According to GGA-PBEsol, As substituting for C (site 2 of 2) in Si2CGe (R3m) (1 in 8) (remark: doubtful) has a c-axis lattice parameter of 35.43 Å.